At the r2SCAN level, the (0 0 1) surface plane of wolframite-type magnesium molybdate (outermost layer O, subsurface O and MgMo) shows a displacement of surface oxygen atoms away from the middle of the slab of 0.20 Å.
According to r2SCAN, the (10-10) surface of La5Sn3C (space group P63/mcm) (ending in Sn over La) has a displacement of surface tin atoms away from the middle of the slab of -0.21 Å.
According to r2SCAN, the (0 0 1) surface plane of Al2Ge2O7 (space group C2/c, #15) (outermost layer Al, subsurface 2 O) has a displacement of surface aluminum atoms away from the middle of the slab of -0.72 Å.
At the r2SCAN level, the (1 0 0) surface plane of beta-wolfram (outermost layer a half layer of W, subsurface 3 W) shows a displacement of surface tungsten atoms away from the middle of the slab of -0.20 Å.
According to r2SCAN, the (0001) surface plane of C14 Laves phase TbTc2 (outermost layer a half layer of Tc, subsurface Tb) has a displacement of surface technetium atoms away from the middle of the slab of -0.45 Å.
According to r2SCAN, the (130) surface of YBO2Se (space group Cmc21) (ending in Se over O) has a displacement of surface selenium atoms away from the middle of the slab of -0.10 Å.
At the r2SCAN+rVV10 level, the (001) surface of C20H28N4NiO14 (space group P-1) (ending in H over H (out of CHO), HN (out of H2N), H (out of H2N), C, CO (out of CHO), H, H and C) shows a displacement of surface hydrogen atoms away from the middle of the slab of -0.11 Å.
At the r2SCAN level, the (1 0 0) surface plane of CaFe2O4-type monocalcium gallate (outermost layer Ca, subsurface O) shows a displacement of surface calcium atoms away from the middle of the slab of -0.24 Å.
At the r2SCAN level, the (1 0 0) surface plane of topaz (Al2SiO4F2) (outermost layer a half layer of O2F4, subsurface 2 Al) shows a displacement of surface oxygen atoms away from the middle of the slab of -0.10 Å.
According to r2SCAN, the (0 0 1) surface plane of Mg6Sn2Ge (space group Immm, #71) (outermost layer a half layer of Mg2Ge, subsurface Mg2Sn) has a displacement of surface magnesium atoms away from the middle of the slab of -0.10 Å and a displacement of surface germanium atoms away from the middle of the slab of 0.00 Å.
According to r2SCAN, the (0 0 1) surface plane of Fe3Pd4 (space group C2/m, #12) (outermost layer Pd, subsurface Pd and Fe) has a displacement of surface palladium atoms away from the middle of the slab of -0.08 Å.
According to r2SCAN, the (1 0 1) surface plane of Ti2V2Ru (space group I4/mmm, #139) (outermost layer Ti, subsurface V) has a displacement of surface titanium atoms away from the middle of the slab of -0.18 Å.
At the r2SCAN level, the (1 0 0) surface plane of TmPdAl (space group Pnma, #62) (outermost layer Tm, subsurface Al) shows a displacement of surface thulium atoms away from the middle of the slab of -0.21 Å.
At the r2SCAN+rVV10 level, the (0 0 1) surface plane of La2OSe2 (space group Pnma, #62) (outermost layer Se, subsurface La, La, O, Se and Se) shows a displacement of surface selenium atoms away from the middle of the slab of -0.16 Å.
At the r2SCAN+rVV10 level, the (0001) surface plane of SrC18 (space group P-62m, #189) (outermost layer a half layer of Sr, subsurface 6 C) shows a displacement of surface strontium atoms away from the middle of the slab of -0.01 Å.
According to r2SCAN, the (1 0 0) surface plane of SrTm2S4 (space group Pnma, #62) (outermost layer Sr, subsurface S) has a displacement of surface strontium atoms away from the middle of the slab of -0.45 Å.
According to r2SCAN, the (0 1 0) surface plane of CdBeS2 (space group Pmc21, #26) (outermost layer Cd, subsurface S) has a displacement of surface cadmium atoms away from the middle of the slab of -0.49 Å.
At the r2SCAN+rVV10 level, the (001) surface of Cs4MnAs2S8 (space group P-1) (ending in Cs over 2 S) shows a displacement of surface cesium atoms away from the middle of the slab of -0.39 Å.
According to r2SCAN+rVV10, the (1 0 0) surface plane of GeAsTe3 (space group P21/m, #11) (outermost layer Te, subsurface As) has a displacement of surface tellurium atoms away from the middle of the slab of -0.18 Å.
At the r2SCAN level, the (101) surface of Ti2Mo2Ru (space group I4/mmm) (ending in Ti over Mo) shows a displacement of surface titanium atoms away from the middle of the slab of -0.12 Å.
At the r2SCAN level, the (0001) surface plane of Ba6SnNb4O18 (space group R-3m, #166) (outermost layer Ba, subsurface 3 O) shows a displacement of surface barium atoms away from the middle of the slab of -0.24 Å.
At the r2SCAN level, the (0 1 0) surface plane of olivine-type magnesium thioaluminate (outermost layer a half layer of AlS2, subsurface MgAlS2) shows a displacement of surface aluminum atoms away from the middle of the slab of -0.44 Å.
At the r2SCAN level, the (0 1 0) surface plane of BaRhIn2 (space group Cmcm, #63) (outermost layer Ba, subsurface 2 In) shows a displacement of surface barium atoms away from the middle of the slab of -0.10 Å.
According to r2SCAN, the (1 1 0) surface plane of Ca2Pt2Ga (space group C2/c, #15) (outermost layer Ca, subsurface Pt) has a displacement of surface calcium atoms away from the middle of the slab of -0.17 Å.